compound  space group  method  mean distance from Cs to its 4 nearest neighbours [Å]
orthorhombic CsKTlTaSe₄  I222  HSE06  3.645